crystal	symmetry	case	method	remark	S (300 K, doping 1e+18 cm⁻³) [uV/K]	S (300 K, doping 1e+19 cm⁻³) [uV/K]	S (300 K, doping 1e+20 cm⁻³) [uV/K]	S (300 K, doping 1e+21 cm⁻³) [uV/K]
Sr₃CaO₄	Pm-3m	electrons	HSE06 with spin–orbit coupling	-	-521	-325	-144	-36
Y₂SnTe₄	C2/m	electrons	r2SCAN with spin–orbit coupling	The undoped crystal's own electrons and holes change the coefficient by 10 μV/K or more up to 10¹⁸ per cm³ at 600 K and up to 10¹⁹ at 900 K, and the second set's often at heavier doping and lower temperature too. Those values hang on the gap, and on giving electrons and holes the same relaxation time. r2SCAN usually makes a gap too narrow. HSE06 gives these bands a gap of 0.77 eV	-489	-298	-139	-29
ZnH₂C₄O₄	C2/c	electrons	r2SCAN with spin–orbit coupling	-	-715	-517	-318	-123
Lu₆WO₁₂	R-3	electrons	HSE06 with spin–orbit coupling	The electrons are so heavy that they may hop rather than move in bands, which the calculation assumes	-739	-540	-341	-136